Calculated properties

## amorphous SiO2 with 4.1 OH per nm², band of the rock of SiH3 bonded to O (2 modes per cell) at the reacting site after the step O-H* + SiH3(NiPr2) → O-SiH3* + HNiPr2, 1.5 nm² cell
rev-vdW-DF2 results
remark: such values missed their lab check in r2SCAN+rVV10; one small patch, and a learned potential made the glass; the product may have lower forms; less sure, as it couples to atoms that were held
harmonic vibrational frequency (intensity-weighted average): 712 1/cm